Calculations on Ba2CaMgSe6Zn2 in C2/m with r2SCAN meta-GGA yield a mean distance from Ca to its 6 nearest neighbours of 2.955 Å and a mean distance from Mg to its 6 nearest neighbours of 2.799 Å. Calculations on BaSrCa2S4 in Cmmm with r2SCAN meta-GGA yield a mean distance from Ca to its 6 nearest neighbours of 3.001 Å. With r2SCAN meta-GGA, we obtain for SrCaHf3O8 in Cm a mean distance from Ca to its 6 nearest neighbours of 2.431 Å and a mean distance from Sr to its 6 nearest neighbours of 2.514 Å.